With PBEsol ΔSCF on r2SCAN+rVV10 geometries, we obtain for a surface Hf atom (bonded to 6 O, and to F of the adsorbate; 4.0 Å below the adsorbate-free surface's top heavy atom) beside reacted ClF3 (split into ClF2 (on Hf) and F (on Hf)) on a-HfO₂ with F coverage of 6.7 nm⁻² (adsorbed at a surface density of 0.84 × 10¹⁴ per cm²) (remark: its lab check passed, but had no case like this; one small patch, and a learned potential made the glass; the surface is metastable, as it has a lower form; its calibration, in a metal, may not carry over; other products may be lower; less sure for a transition metal in a compound) an E_B(Hf 4f7/2) (adsorbate-free surface E_vac = 0, calibrated to one experimental line) of 21.55 eV.